Computed values

- full-Heusler InNi$_2$Ti: r2SCAN crystallographic density D$_x$ 8.310 g/cm3, average nearest-neighbor distance 2.629 angstrom, lattice parameter a 6.072 angstrom, mean bond length between the In site and its 8 nearest neighbours 2.629 angstrom [observed: a = 6.099 Å (Cu2MnAl type)]
- NbS$_2$ (niobium disulfide) [Pa-3, No. 205], pressurized to 8 GPa: SCAN (remark: doubtful: it includes the strain energy of another functional's geometry) enthalpy relative to the trigonal prismatic 2H phase 381.9 meV/atom
- AgAu2Sn [F-43m]: LDA DOS within ~0.2 eV of E$_F$ 0.258 states/eV per atom, average Fermi velocity 9.404 10⁵ m/s
- CsCuN$_2$Ti [P-4m2, No. 115]: PBEsol effective mass of electrons 0.55 mₑ
- NbMoSi4 [Cmme]: PBEsol E$_{form}$ -0.57 eV/atom
- InOBr (indium oxybromide) [Pmmn, No. 59]: HSE06@PBE calculated VBM–CBM gap 3.05 eV
- YO (yttrium monoxide) [F-43m, No. 216], -1% equibiaxial strain in (110): PBEsol DOS within ~0.2 eV of E$_F$ 0.747 states/eV per atom, average Fermi velocity 3.992 10⁵ m/s, E$_{strained}$ − E$_{unstrained}$ 2.265 meV/atom, average in-plane normal stress (+ tensile, − compressive) -1.957 GPa
- BiIO$_2$Sr [Cmcm, No. 63], +0.5% equibiaxial strain in (010): PBEsol E$_{strained}$ − E$_{unstrained}$ 0.337 meV/atom, average in-plane normal stress (+ tensile, − compressive) 0.567 GPa